Task: estimate the DFT (r2SCAN) result for a neutral missing F atom (v_F) (next to 1 Ag, 1 Bi and 1 Sr) in triclinic BiAg2SrF8 [P-1, #2] (36-atom supercell).
Answer: avg. 1NN radial relaxation around the defect (+ outward, − inward) 0.139 Å and maximum host-atom displacement Δr_max 0.430 Å